* BaCaIr2Ge6 in Amm2: optB88-vdW (remark: doubtful: it includes the strain energy of another functional's geometry) energy of formation -0.46 eV per atom
* NiCrF6 in R-3: PBEsol (remark: not the ground state) energy of formation -2.15 eV per atom
* BaZnSi in P6₃/mmc: HSE06 energy of formation -0.42 eV per atom
* HfZrCO in P4/mmm: HSE06 (remark: doubtful: it includes the strain energy of another functional's geometry) energy of formation -1.76 eV per atom
* RuAgGaAl in F4̄3m: PBEsol energy of formation -0.17 eV per atom
* TaTiCrRu in P4mm: r2SCAN energy of formation -0.35 eV per atom
* LuCuSi in P6₃/mmc: vdW-DF-cx (remark: doubtful: it includes the strain energy of another functional's geometry) energy of formation -0.65 eV per atom
* Ga₆Se₅S in P3m1: LDA energy of formation -0.57 eV per atom
* SrLuAgSe₃ in Cmcm: r2SCAN energy of formation -1.69 eV per atom
* AlIn3NP2As in Pm: r2SCAN energy of formation -0.27 eV per atom
* CdSnO₂ in I4̄2d: r2SCAN+rVV10 energy of formation -1.03 eV per atom
* CaPt₃P in I4mm: MACE-MPA-0 (machine-learned potential) energy of formation -0.87 eV per atom
* MgCoO₂ in P4/mmm: RPA@r2SCAN (remark: not the ground state; doubtful: the run may have ended in a false, metastable or unconverged electronic or spin state) energy of formation -2.00 eV per atom
* Rb₃AlH₆ in Fm3̄m: PBEsol energy of formation -0.23 eV per atom
* ScAs₃Se₄Te₂ in Cm: rVV10 energy of formation -0.41 eV per atom
* MgLuAu₂Zn₂ in P3̄m1: r2SCAN energy of formation -0.57 eV per atom
* RbKNa₄H₆ in C2/m: PBEsol energy of formation -0.19 eV per atom
* InGa₂B₂As₅ in R3m: HSE06 energy of formation -0.01 eV per atom
* Cu₂HgSiSe₄ in I4̄2m: MS2 (remark: doubtful: it includes the strain energy of another functional's geometry) energy of formation -0.23 eV per atom
* MnRhF₆ in R3̄: PBEsol (remark: not the ground state) energy of formation -1.92 eV per atom
* KHCl₂ in R3̄m: WC energy of formation -1.31 eV per atom
* Ca₂MgNBi in P4/mmm: LDA energy of formation -1.06 eV per atom
* AgNCS in P2₁/m: LDA (remark: doubtful: it includes the strain energy of another functional's geometry) energy of formation 0.30 eV per atom [measured: AgNCS (C2/c): formation enthalpy 21 kcal/mol]
* ZrCrN in P4/nmm: LDA energy of formation -1.34 eV per atom